an optimally tuned hybrid with spin-orbit coupling predicts that Al₈BeZn₃O₁₆ (space group No. 115) has a calculated band gap of 8.06 eV.